Computed values

According to r²SCAN+rVV10, the removal of one surface atom as H2O(g) on hydroxylated bixbyite In2O3(111) (3.4 bridging OH/nm²) after adsorption of 1.1 HCl/nm² (1.78 nm^2 surface supercell) (remark: not checked against measurements; a rebuilt layer, which a real surface needn't reach; an upper bound) has an energy required for removal at the least strongly held site found, any ligands being taken from the surface of 1.27 eV.

At the B2GP-PLYP-D3(BJ)//ωB97X-D3(BJ) level, the gas-phase dissociation Nb(vinyl)F4 → Nb(vinyl)F3 + F (remark: not checked against measurements) shows a bond cleavage energy at 0 K of 5.36 eV.

At the DFT (LDA) level, polar orthorhombic (Pca21) Hf0.5Zr0.5O2 with Ti on 6.25% of the cation sites ((111) film at -3% biaxial strain, one quasi-random Hf15Zr15Ti2O64 cell, single domain, axis 1 the long one and 3 along the polarization as counted from fluorite) (remark: not checked against measurements) shows a stiffness matrix element C44 of 92 GPa, a stiffness matrix element C55 of 107 GPa and a stiffness matrix element C66 of 147 GPa.

At the r²SCAN+rVV10//rev-vdW-DF2 level, surface-bound CH3CH2CH2CH on aluminum-terminated Al3Ti(110) (remark: the same calculation in rev-vdW-DF2 missed its lab check) shows a ΔEf [CH4(g)/H2(g) reference] of 3.04 eV.

According to DFT-PBEsol, silicon on hafnium's site in a stack of monoclinic HfO2(001) sandwiched between Ti3AlC(001) electrodes (site 2.9 Å from the electrode's outer plane (interface 1), 6 O neighbours, 7.5×10¹³ /cm²) (remark: one site in one model) has a Bader electrons gained by the electrode from the defect of 0.10 and a QTAIM atomic charge of Si of 3.21 e.

At the PBE0-D3(BJ)/SMD//B3LYP-D4 level, Si–Si bond breaking by F⁻ attack on Si(SiH3)3-SiH3 in water (cluster model for Si) (microsolvated by 3 additional H2O, c(etchant) = 1 mol/L, direct path without an adduct) (remark: this method missed its lab check) shows a ΔG of the reactant complex vs. separated reactants (25 °C) of 41.2 kJ mol⁻¹, a ΔG(TS1) vs. separated reactants (Si-F forms, Si-Si breaks, 25 °C) of 137.7 kJ mol⁻¹, a relative Gibbs energy ΔG of the intermediate (bond cleaved, incoming group bound to the central atom, 25 °C, separated reactants as zero) of 129.8 kJ mol⁻¹, a free energy of the second transition state (Si–O bond formation and hydrogen transfer) with respect to the isolated reactants at 25 °C of 136.8 kJ mol⁻¹ and a G_rel of the product complex (25 °C, reference: infinitely separated reactants) of 37.4 kJ mol⁻¹.

According to DFT-HSE06, a gadolinium-on-tin substitution (GdSn) in rutile SnO2 in P42/mnm, No. 136 (chemical potentials referenced to the elemental phases) (remark: a lower state may be missing; the guest's 4f shell is frozen; not checked against measurements) has a defect formation energy at mid-gap of -2.32 eV, a ground-state defect charge for EF − EV = Eg/2 of -1 e, a defect formation energy ΔHD,q (q = +1, EF = EV) of -1.66 eV, a defect formation energy ΔHD,q (q = 0, EF = EV) of -1.42 eV and a defect formation energy ΔHD,q (q = -1, EF = EV) of -0.89 eV.

At the PBE0-D3(BJ)//ωB97X-D3(BJ) level, the gas-phase dissociative electron attachment e⁻ + Al(NEt2)3 → Al(NEt2)2⁻ + NEt2 (remark: not checked against measurements) shows a minimum energy thermochemically required for the reaction at 0 K of 2.63 eV.

At the r²SCAN+rVV10//rev-vdW-DF2 level, scission of surface-bound Ir(CO)3 into surface-bound Ir(CO)2 and CO on the Al/Ir termination of IrAl(110) (remark: this method puts whole depositions too far uphill) shows a surface reaction energy ΔE, each adsorbate in its own cell of -0.62 eV.

At the r²SCAN+rVV10//rev-vdW-DF2 level, Ru(cyclo[CCHCHCHCH])Cp adsorbed on Ru(10-15) (remark: the same calculation in rev-vdW-DF2 missed its lab check) shows a ΔEf (vs. Ru(s), CH4(g), H2(g)) of 9.08 eV.

According to DFT-r2SCAN, an In atom (bonded to 6 O; 2.87 Å from the defect) at interstitial H (charge +1; as a hydroxyl; nearest metals In at 2.5 Å, In at 2.7 Å, In at 2.8 Å, Zn at 2.8 Å and In at 2.9 Å) in amorphous In-Ga-Zn-O (In:Ga:Zn = 2:1:2) (remark: not checked against measurements; a learned potential made the glass; includes a lasting rearrangement of the glass; without the cell's charged background, about 0.2 eV higher per unit of positive charge; with the core hole its sign may differ) has an initial-state indium 1s core-electron binding energy minus its mean value in the film without defects of -0.08 eV and an In 1s binding energy shift without final-state effects, relative to the same atom in the absence of the defect of 0.09 eV.

At the PBEsol ΔSCF on r²SCAN+rVV10 geometries level, an In atom (in Cl3In; bonded to 3 Cl, and to Si of the surface) of reacted InCl3 (inserted into a surface Si-Si bond) on silicon (100) surface in the 2×1 reconstruction with one hydrogen atom bonded to each dimer atom (surface coverage 0.85 nm⁻²) (remark: not checked against measurements; other products may be lower) shows an In 3d5/2 binding energy shift relative to In bonded to 3 Cl in gas-phase InCl3 of -3.67 eV.

According to r²SCAN on r²SCAN+rVV10 geometries, a C atom (in C8H21HfN2O2; bonded to 3 H and N; one of 2 alike) of the adsorbed product of the step O-Hf(NEtMe)3* + glycol → O-Hf(NEtMe)2(OCH2CH2OH)* + HNEtMe (earlier: Hf(NEtMe)4 binds at O-H and loses NEtMe as HNEtMe) on (101) surface of α-cristobalite SiO2 with a single-silanol density of 4.9 nm⁻² (surface coverage 0.61 nm⁻²) (remark: the product may have lower forms) has a Q_Bader of C (ground state) of 0.41 e, a q_Bader(C) with the core hole (hole charge included) of -0.73 e and an increase in the adsorbate's Bader electron population with the core hole (an overestimate of the charge transfer) of 0.09.

According to ωB97X-D3(BJ), gaseous AlH2(nPr) (name: dihydrido(propyl)aluminium) has a centre-to-ligand Al–H distance of 1.591 Å, a centre-to-ligand Al–C distance of 1.954 Å, a C-Al-H bond angle (min.) of 119 °, a largest ∠C–Al–H of 122 ° and a H–Al–H angle of 119 °.

According to PBEsol on HSE06 geometries, interstitial H (charge -1; 0.5 Å into the amorphous Al2O3 from the interface; nearest its centre are H at 0.0 Å, Al at 1.6 Å and Al at 2.3 Å) in a stack of amorphous SiO2 capped with amorphous Al2O3 (remark: atoms' shifts narrowly missed their lab check; one small model of the interface; includes a wider rearrangement of the stack) has a defect-induced initial-state Al 2p core-level shift for one atom 1.6 Å from the defect center of -0.71 eV, a defect-induced initial-state Al 2p core-level shift for one atom 2.3 Å from the defect center of -0.52 eV, a defect-induced initial-state O 1s core-level shift for one atom 2.3 Å from the defect center of -0.86 eV, a defect-induced initial-state Al 2p core-level shift for one atom 2.4 Å from the defect center of -0.30 eV, a defect-induced initial-state O 1s core-level shift for one atom 2.4 Å from the defect center of -1.13 eV and an initial-state O 1s BE shift due to the defect for the atom with the lower of 2 distinct values 2.5 Å from its center of -0.13 eV.

According to ωB97M-V//ωB97X-D3(BJ), the gas-phase dissociative ionization e⁻ + NbO2(OH) → NbO2⁺ + OH + 2 e⁻ (remark: not checked against measurements) has a minimum energy thermochemically required for the reaction at 0 K of 12.76 eV.

According to r²SCAN-D4//ωB97X-D3(BJ), gaseous NiF(acac) (name: (acetylacetonato)fluoronickel) (remark: the singlet is spin-contaminated, so the true gap may differ much) has a S–T gap E_singlet − E_triplet (without ZPVE) of 0.31 eV.

At the HSE06 (partly with r²SCAN force constants) + T-matrix and Boltzmann transport level, a platinum substitutional (PtC) in diamond (C) (charge +2, defect conc. 1E20 cm-3, w/o free-carrier scattering) (remark: the same calculation in r2SCAN missed its lab check on dopants that give free carriers; from a small supercell, whose images affect the defect strongly) shows a κ_lat(200 K) of 548 W m⁻¹ K⁻¹, a κ_lat(400 K) of 505 W m⁻¹ K⁻¹ and a κ_lat(600 K) of 458 W m⁻¹ K⁻¹.

At the transition-state theory on optB88-vdW//r²SCAN+rVV10 level, MoF6 adsorbed on a full inhibitor layer of butylphosphonic acid (bound by BuPO3H2 → PC4H10O3* + ½ H2; 5.6 per nm²) on bare TiN(100) slab (simulation cell cross-section 1.78 nm²) (remark: not checked against measurements; the adsorbed precursor is ionized, so this holds only at about one per cell; with estimated vibrations) shows an Arrhenius Ea for molecular desorption at 400 °C of 1.01 eV, a lg(k_des/s⁻¹), molecular desorption, T = 250 °C of 5.5, a lg(k_des/s⁻¹), molecular desorption, T = 400 °C of 7.8 and a lg(k_des/s⁻¹), molecular desorption, T = 550 °C of 9.1.

At the DFT-PBEsol level, the superlattice intrinsic stacking fault on (1 1 1) with displacement vector 1/3[-1 -1 2] in L12 Al3Sc (remark: not checked against measurements) shows a stacking fault energy of 0.234 J/m².

According to rev-vdW-DF2, CH3N(CH)CH adsorbed on Ni(111) has a shortest C-Ni distance (adsorbate C, surface Ni) of 1.88 Å, a shortest N-Ni distance (adsorbate N, surface Ni) of 2.24 Å, a r_max(C–H), adsorbate-internal bonds of 1.11 Å and a r_max(C–N), adsorbate-internal bonds of 1.47 Å.

At the rev-vdW-DF2 level, the (211) surface of WSi2 in I4/mmm (outer planes as cut: Si/Si/W/Si at depths of 0.0/0.5/0.9/1.4 Å, axes: 3.2 × 3.2 × 7.9 Å) (remark: not checked against measurements) shows a surface energy σ (at mid-range chemical potentials) of 2.60 J m-2, a surface energy σ (Si-poor limit) of 2.72 J m-2 and a surface energy σ (Si-rich limit) of 2.48 J m-2.

According to r²SCAN+rVV10//rev-vdW-DF2, adsorbed CF2C(O)CHC(CF3)O on Cu(111) (remark: the same calculation in rev-vdW-DF2 missed its lab check) has a formation energy (gas-phase reference states: H2O, CH4, HF, H2) of 10.01 eV.

According to r²SCAN+rVV10, the ligand transfer F* + HCl → Cl* + HF, which hands Cl to a top Al atom (originally bonded to 5 F) on amorphous AlF3 (1.39 nm² cell) (remark: not checked against measurements; one site of one small amorphous model) has an adsorption energy before reaction (negative if bound) of -0.84 eV, a ΔE_rxn (separated reactants → separated products) of 0.33 eV, an energy of the adsorbed products relative to the separated reactants, before desorption of 0.05 eV and a desorption energy of the gaseous reaction product of 0.28 eV.